First-principles data

Task: estimate the PBEsol result for the (110) MgHg2 surface (No. 139) (film thickness 11.1 Å).
Answer: mean density of states in a window of roughly ±0.2 eV centred on E_F 0.350 states/eV per atom